DFT results

When C₆N₄ in No. 14 (pressure: 2 GPa) is calculated with r2SCAN+D3(BJ), the maximum first-shell C–neighbour separation r_max is 1.415 angstrom and the volumetric strain is -12.12 %.

We ran r²SCAN on PbSi3CGe3 in Pmm2 (+2.4% biaxial strain in the (100) plane) and found that its maximum first-shell C–neighbour separation r_max is 1.921 angstrom and its strain along the (100) plane normal is -0.924 %.

When AgCNS in No. 58 ((001) plane strained biaxially by +0.75%) is calculated with HSE06, the maximum first-shell C–neighbour separation r_max is 1.158 angstrom and the strain along the (001) plane normal is -0.457 %.

When AgC₂N₃ in No. 62 is calculated with r²SCAN, the maximum first-shell C–neighbour separation r_max is 1.287 angstrom.